Simulation summary

gaseous Se(NCO)2 | PBE0-D3(BJ) | Se-N bond length (central atom to ligand): 1.838 Å | IAO charge on the central Se: 0.61 e | QTAIM charge on the central Se: 0.91 e
gaseous Se(NMe2)⁺, singlet, cation of: (dimethylamido)selenium | ωB97X-D3(BJ) | r(Se-N): 1.698 Å